{"formula": "La2Ir4CuSn3", "sg": "P-4m2, no. 115", "xc": "DFT (r2SCAN)", "Drude plasma frequency [eV]": 3.25, "Fermi velocity vF (rms) [×10⁵ m/s]": 4.02, "ρ0λ product [×10⁻¹⁶ Ω m²]": 20.2, "ωp,min [eV]": 2.30, "maximum plasma frequency [eV]": 3.63, "product of resistivity and electron mean free path along the most favourable axis [×10⁻¹⁶ Ω m²]": 16.7}
{"formula": "Hf2Ta2Al3", "sg": "P6/mmm, no. 191", "xc": "DFT (r2SCAN)", "Drude plasma frequency [eV]": 3.29, "Fermi velocity vF (rms) [×10⁵ m/s]": 3.87, "ρ0λ product [×10⁻¹⁶ Ω m²]": 18.7, "ωp,min [eV]": 2.70, "maximum plasma frequency [eV]": 3.54, "product of resistivity and electron mean free path along the most favourable axis [×10⁻¹⁶ Ω m²]": 16.0}